Calculated properties

RPBE//rev-vdW-DF2 run on decomposition of surface-bound NH₃ to surface-bound NH₂ and H on Mo(321) with 3.6 coadsorbed N(CH₃)₂ per nm², 1.11 nm² cell finished: activation barrier from the adsorbed reactant = 0.73 eV, reverse activation barrier from the separately adsorbed products = 1.88 eV, energy of the transition state less that on the clean surface, both relative to the gas = 0.76 eV
r²SCAN+rVV10//rev-vdW-DF2 run on N₂O(ads) → NO(ads) + N(ads) on Ru(0001) with 2.9 nm⁻² of preadsorbed trimethylenemethane, 1.02 nm² cell, tmm: trimethylenemethane (remark: the same calculation in rev-vdW-DF2 missed its lab check on clean surfaces' barriers) finished: activation barrier from the adsorbed reactant = 0.24 eV, reverse activation barrier from the separately adsorbed products = 2.34 eV, energy of the transition state relative to the gas-phase reactant = -1.07 eV, energy of the transition state less that on the clean surface, both relative to the gas = 0.30 eV
RPBE//rev-vdW-DF2 run on the reaction CF3C(O)O* → CF2C(O)O* + F* on Ir(111) precovered with 7.8 F per nm², 1.03 nm² cell finished: activation barrier from the adsorbed reactant = 1.67 eV, reverse activation barrier from the separately adsorbed products = 0.25 eV, energy of the transition state less that on the clean surface, both relative to the gas = -0.07 eV
optB88-vdW//rev-vdW-DF2 run on bond-breaking step that turns adsorbed CHCHN into adsorbed C₂H₂ plus nitrogen adatom on Co/Si-terminated CoSi₂(110) (remark: the same calculation in rev-vdW-DF2 missed its lab check) finished: activation barrier from the adsorbed reactant = 1.42 eV
r²SCAN+rVV10//rev-vdW-DF2 run on loss of the acetylacetonate ligand from Rh(acac)(CO)₂* to give Rh(CO)₂* + acac* on Rh(111) bearing 11.4 preadsorbed Al per nm², 1.57 nm² cell, acac: acetylacetonate (remark: the same calculation in rev-vdW-DF2 missed its lab check on clean surfaces' barriers; the surface itself rearranges; a bond is so stretched that an adsorbate may be little more than its pieces; it may split as it lands; the layer has a lower arrangement that the search missed; the barrier may be far too high, as the path may not begin at the reactant's lowest pose; the layer rearranges into a higher form than its reference, and a lower one may exist; the search may have missed a lower arrangement of the layer; the slab's lower magnetic state isn't used) finished: activation barrier from the adsorbed reactant = 0.48 eV
RPBE//rev-vdW-DF2 run on reaction Si3H8* → SiH3SiHSiH3* + H* on Si-terminated C54-TiSi2(111) precovered with 3.9 (Cp) per nm², 1.82 nm² cell (remark: it may split as it lands; the layer has a lower arrangement that the search missed; the surface itself rearranges; the layer rearranges into a higher form than its reference, and a lower one may exist; the barrier may be too low, as DFT didn't follow the whole path; the reactant is unbound in this method, so this means little) finished: activation barrier from the adsorbed reactant = 2.62 eV
RPBE//rev-vdW-DF2 run on the reaction Mo(C6H6)2* → Mo(cyclo[CCHCHCHCHCH])(C6H6)* + H* on Mo/Si-terminated tetragonal MoSi2(110) (remark: the reactant is unbound in this method, so this means little) finished: activation barrier from the adsorbed reactant = 0.61 eV
rev-vdW-DF2 run on reaction Pt(CH3)3(Cp)* → Pt(CH3)3* + (Cp)* on Si-terminated PtSi(011) (axes b < a < c) precovered with 15.8 Si per nm², 1.58 nm² cell (remark: this method missed its lab check on clean surfaces' barriers; the search may have missed a lower arrangement of the layer; DFT didn't follow the whole path) finished: activation barrier from the adsorbed reactant = 0.40 eV, energy of the transition state relative to the gas-phase reactant = -0.23 eV
r²SCAN+rVV10//rev-vdW-DF2 run on AlH(CH₃)₂(ads) → Al(CH₃)₂(ads) + H(ads) on Al-terminated Al₃Ta(110), N(CH₃)₂-precovered at 3.6 nm⁻², 1.4 nm² cell (remark: the same calculation in rev-vdW-DF2 missed its lab check on clean surfaces' barriers) finished: activation barrier from the adsorbed reactant = 0.50 eV, energy of the transition state relative to the gas-phase reactant = -0.83 eV, energy of the transition state less that on the clean surface, both relative to the gas = 0.58 eV
rev-vdW-DF2 run on the reaction cyclo[C(O)CH2CH2CHCHCH2CH2CH]* → cyclo[C(O)CH2CH2CCHCH2CH2CH]* + H* on Pt(111) (remark: this method missed its lab check) finished: activation barrier from the adsorbed reactant = 0.66 eV
rev-vdW-DF2 run on reaction SiCl4* → SiCl3* + Cl* on Si-terminated IrSi(011) (axes b < a < c) precovered with 2.5 CH2CHCH2 per nm², 1.57 nm² cell (remark: this method missed its lab check on clean surfaces' barriers; the barrier may be too high, as the path starts above the reactants' lowest state) finished: activation barrier from the adsorbed reactant = 1.30 eV, energy of the transition state relative to the gas-phase reactant = 0.91 eV, energy of the transition state less that on the clean surface, both relative to the gas = 0.55 eV
r²SCAN+rVV10//rev-vdW-DF2 run on bond scission of adsorbed SiI₂CH₃ that gives CH₃* and SiI₂* on the Si-terminated (110) surface of Mo₅Si₃ (remark: the same calculation in rev-vdW-DF2 missed its lab check) finished: activation barrier from the adsorbed reactant = 1.20 eV
optB88-vdW//rev-vdW-DF2 run on the reaction CHOH* → CH* + OH* on Al-terminated Ni2Al3(10-11) (remark: the same calculation in rev-vdW-DF2 missed its lab check) finished: activation barrier from the adsorbed reactant = 0.22 eV
rev-vdW-DF2 run on adsorbed CH₃Cl → adsorbed CH₃ + adsorbed Cl on θ-CuAl₂(101) with Al/Cu termination (remark: this method missed its lab check) finished: activation barrier from the adsorbed reactant = 0.60 eV, energy of the transition state relative to the gas-phase reactant = 0.31 eV
r²SCAN+rVV10//rev-vdW-DF2 run on reaction Hf(CH3O)(MeCp)2(NH2)* → Hf(MeCp)2(NH2)* + CH3O* on Hf/N-terminated HfN(100) (remark: the same calculation in rev-vdW-DF2 missed its lab check) finished: activation barrier from the adsorbed reactant = 1.26 eV
rev-vdW-DF2 run on Ta(N(CH₃)₂)5(NH₃)* → Ta(N(CH₃)₂)5* + NH₃* on N-terminated ε-TaN(101̄1) (remark: this method missed its lab check) finished: activation barrier from the adsorbed reactant = 0.19 eV
optB88-vdW//rev-vdW-DF2 run on SiH₂Br* dissociation into SiHBr* + H* on ScSi(010) (Sc/Si termination, c < a < b setting) (remark: the same calculation in rev-vdW-DF2 missed its lab check; a bond is so stretched that an adsorbate may be little more than its pieces; the saddle has no imaginary mode on a rigid slab; the top lies below the separated reactants or products) finished: activation barrier from the adsorbed reactant = 0.63 eV
rev-vdW-DF2 run on elementary step CH₃N* + * → CH₃* + N* on NiAl(100) with Al termination (remark: this method missed its lab check) finished: activation barrier from the adsorbed reactant = 1.68 eV
RPBE//rev-vdW-DF2 run on the reaction Ru(CH3C(CH2)CH3)Cl3* → RuCl3* + CH3C(CH2)CH3* on Al/Ru-terminated RuAl(110) (remark: the barrier may be far too high, as the path may not begin at the reactant's lowest pose) finished: activation barrier from the adsorbed reactant = 0.31 eV
r²SCAN+rVV10//rev-vdW-DF2 run on the reaction SiI4* → SiI3* + I* on Si-terminated ZrSi2(021) (axes c < a < b) (remark: the same calculation in rev-vdW-DF2 missed its lab check; it probably has a faster way to split) finished: activation barrier from the adsorbed reactant = 0.18 eV, energy of the transition state relative to the gas-phase reactant = -1.33 eV
RPBE//rev-vdW-DF2 run on SiH₃N(CH₃)₂* → SiH₂N(CH₃)₂* + H* on Si-terminated tetragonal WSi₂(112) with 14.5 preadsorbed Si atoms/nm², 1.24 nm² cell (remark: the search may have missed a lower arrangement of the layer) finished: activation barrier from the adsorbed reactant = 0.78 eV, energy of the transition state relative to the gas-phase reactant = 0.67 eV
RPBE//rev-vdW-DF2 run on Rh(CO)₂* → Rh(CO)* + CO* on the (110) face of RhAl, Al/Rh-terminated, with 5.9 Al(CH₃) nm⁻² preadsorbed, 1.01 nm² cell (remark: the saddle has no imaginary mode on a rigid slab) finished: activation barrier from the adsorbed reactant = 0.59 eV, energy of the transition state less that on the clean surface, both relative to the gas = 0.49 eV
r²SCAN+rVV10//rev-vdW-DF2 run on the reaction Si2H6* → SiH3SiH2* + H* on Ni/Si-terminated NiSi(111) precovered with 1.9 (Cp) per nm², 1.54 nm² cell (remark: the same calculation in rev-vdW-DF2 missed its lab check on clean surfaces' barriers; getting through the layer probably has a higher barrier) finished: activation barrier from the adsorbed reactant = 0.01 eV, reverse activation barrier from the separately adsorbed products = 1.48 eV, energy of the transition state relative to the gas-phase reactant = -0.46 eV
rev-vdW-DF2 run on reaction OH* → H* + O* on Al/Cu-terminated η2-CuAl(001) (axes b < c < a) (remark: this method missed its lab check) finished: activation barrier from the adsorbed reactant = 0.95 eV